First-principles data

formula, case, functional, remark, result
Hg0.5Zn0.5S0.3125Te0.6875/ZnTe on ZnTe(001), -, HSE06 with spin–orbit coupling, -, electron barrier from the first layer into the second 1.331 eV; hole barrier from the first layer into the second 0.045 eV; calculated first layer's gap 0.613 eV; calculated second layer's gap 1.989 eV
Ni3Ge on Ga2AsSb(001), -, r2SCAN with HSE06 band edges, this method failed its lab check, electron barrier 0.19 eV; hole barrier 0.22 eV
FeAl3Si2(001)/Cu2SnTe3(010) stack, -, r2SCAN+rVV10, -, work of separation 1.41 J/m²; shortest distance across 2.36 Å; contact potential 0.17 eV
"Al/Si junction, Al(001) on Si(001), with substitutional P on the Si site at the interface", 1.69×10¹⁴ cm⁻², r²SCAN, a lone dopant may differ; an idealized interface; this method failed its lab check, shift of the electron barrier (doped less clean) -0.11 eV
Si0.875Sn0.125/Si0.34375Ge0.65625 heterojunction on a (001) Si0.34375Ge0.65625 substrate, -, HSE06 with spin–orbit coupling, -, electron barrier from the first layer into the second 0.312 eV; hole barrier from the first layer into the second -0.191 eV; calculated first layer's gap 0.816 eV; calculated second layer's gap 0.937 eV
"hafnium disilicide/silicon(111) interface, with interfacial F", -, r²SCAN, -, interface energy 0.16 J/m²
amorphous Ta0.6La0.4O2.1 on AlGaAs2, -, dielectric-dependent PBE0, a learned potential made the glass; this method failed its lab check, calculated insulator gap 5.865 eV
P6422 TaSi2(10-10) on P31c Si3N4(10-10), -, r2SCAN+rVV10 with HSE06 band edges, this method failed a lab check: a barrier's change between two metals on one substrate, electron barrier 3.48 eV; hole barrier 2.66 eV
Ag2BaSnSe4(001) on top of zinc diphosphide (001), -, r2SCAN+rVV10 with HSE06 band edges, -, valence offset (film less substrate) 0.37 eV; conduction offset (film less substrate) -0.88 eV
Ba4Ta2O9(0001) on top of gallium germanium telluride (0001), -, r2SCAN+rVV10 with HSE06 band edges, -, valence offset (film less substrate) -0.19 eV; conduction offset (film less substrate) 4.61 eV
1L tin diselenide/aluminum(110), -, r2SCAN+rVV10, the sheet didn't stay whole, unrelaxed work of separation 6.053 J/m²; spacing 1.304 Å; work function of the contact 4.166 eV; change of vacuum level on adding the sheet 1.554 eV
ZnS0.125Te0.875/Hg0.5625Zn0.4375S0.6875Se0.3125 on InP(110), -, HSE06 with spin–orbit coupling, -, electron barrier from the first layer into the second -1.696 eV; hole barrier from the first layer into the second 0.782 eV; calculated first layer's gap 1.898 eV; calculated second layer's gap 0.984 eV